Simulation summary

| formula | space group | theory | remark | mean electron effective mass [electron masses] |
|---|---|---|---|---|
| Rb2CsCl3 | P-3m1 | PBEsol | - | 0.41 |
| Y2ScAu3O6 | C2/m | PBEsol | doubtful | 0.37 |